Calculated properties

Within r²SCAN (VASP), interstitial H at the double Shockley stacking fault (6,2) on (0001) in SiC (P63mc) (4H polytype, Zhdanov numbers counted towards the Si face, charge +1, relative to its lowest site in the bulk on the polar fault's lower-energy side) (remark: not checked against measurements; a relaxation didn't converge; uncertain by about 0.01 eV from the potential step across the fault) is found to have a site energy at 4.8 Å from the fault center toward the anion face, next to 1 C of 0.003 eV, a site energy at 11.8 Å from the fault center toward the anion face, next to 1 C of 0.005 eV, a defect site energy at a distance of 13.4 Å from the central plane of the fault in the cation-face direction (coordination: 1 C) of 0.263 eV and a defect site energy at a distance of 14.7 Å from the central plane of the fault in the cation-face direction (coordination: 1 C) of 0.290 eV.

C solute atom at an P lattice site, coherent TB on (111), in cubic gallium phosphide GaP (#216) (rotational twin, q = -1, referenced to the corresponding bulk site on the polar fault's low-energy side) was studied in r²SCAN (VASP) (remark: not checked against measurements; uncertain by about 0.005 eV from the potential step across the fault), where its E_site at d = 1.2 Å from the fault center (cation-face side, hexagonal layer) equals 0.040 eV, its site energy at 2.0 Å from the fault center toward the anion face (cubic stacking) equals 0.019 eV, its segregation energy in a cubic-stacked layer 4.3 Å from the fault centre towards the cation face equals 0.004 eV, its site energy at 5.1 Å from the fault center toward the anion face (cubic stacking) equals 0.002 eV and its segregation energy in a cubic-stacked layer 7.5 Å from the fault centre towards the cation face equals 0.000 eV.

N substituting for Ge at the I3-type (T2) stacking fault on the (0001) plane of hexagonal Ge (#194) (charge state +1, relative to its bulk site) was studied in HSE06 on r²SCAN geometries (VASP) (remark: not checked against measurements; the charge may not stay on the guest), where its site energy ΔE in a hexagonal (ABA) stacking environment, 1.2 Å from the central plane of the planar defect equals -0.001 eV, its site energy ΔE in a cubic (ABC) stacking environment, 2.1 Å from the central plane of the planar defect equals 0.004 eV and its site energy ΔE in a cubic (ABC) stacking environment, 4.5 Å from the central plane of the planar defect equals 0.001 eV.

Substitutional Sc on the Ga site at the (111) extrinsic stacking fault in cubic gallium arsenide GaAs (#216) (charge state 0, relative to its bulk site) was studied in PBEsol on rescaled r²SCAN geometries (VASP) (remark: not checked against measurements), where its site energy at 1.2 Å from the fault center toward the anion face (cubic stacking) equals -0.070 eV and its E_site at d = 2.0 Å from the fault center (cation-face side, hexagonal layer) equals -0.061 eV.

Within PBEsol on rescaled r²SCAN geometries (VASP), Nb solute atom at an Al lattice site, coherent TB on (111), in cubic Al (#225) (vs. its position in the bulk host) (remark: not checked against measurements; the reference site may not be converged) is found to have a site energy ΔE in a hexagonal (ABA) stacking environment, 0.0 Å from the central plane of the planar defect of -0.054 eV and a site energy ΔE in a cubic (ABC) stacking environment, 2.3 Å from the central plane of the planar defect of 0.150 eV.

The Ag solute atom at the (0001) surface of hexagonal Ru (#194) (A step (close-packed, square microfacet) of the unreconstructed stepped (011̄9) surface, 10.5 Å mean terrace width, A/B steps alternating, 1 Ag every 8.1 Å along the step, referenced to substitutional Ag on a mid-terrace Ru site in the top layer) was studied in DFT-PBEsol (remark: not checked against measurements), where its site energy E_site of an impurity substituting for a host Ru atom in the step-edge row equals -0.48 eV, its site energy for substitution of a top-layer Ru atom at the foot of the step equals 0.52 eV, its site energy as a step-attached adatom (extra Ru atom referenced to the bulk) equals -0.50 eV and its energy of the terrace adatom site, with the extra Ru atom at its bulk chemical potential equals 0.18 eV.

Within HSE06 on r²SCAN geometries (VASP), Al-site Be at the (111) ISF in cubic aluminum antimonide AlSb (#216) (q = -1, with respect to the same defect in the bulk on the polar fault's low-energy side) (remark: not checked against measurements; uncertain by about 0.005 eV from the potential step across the fault) is found to have an E_site at d = 0.5 Å from the fault center (cation-face side, hexagonal layer) of 0.032 eV, a relative energy of the site in a hexagonally stacked layer 3.1 Å from the fault centre towards the anion-terminated face of 0.021 eV and a segregation energy in a cubic-stacked layer 4.0 Å from the fault centre towards the cation face of 0.014 eV.

Bi on Si's site at the intrinsic stacking fault on (111) in Si (Fd-3m) (charge +1, relative to its site in the bulk) was studied in PBEsol on rescaled r²SCAN geometries (VASP) (remark: not checked against measurements), where its site energy ΔE in a hexagonal (ABA) stacking environment, 0.4 Å from the central plane of the planar defect equals -0.057 eV and its site energy ΔE in a hexagonal (ABA) stacking environment, 2.8 Å from the central plane of the planar defect equals -0.054 eV.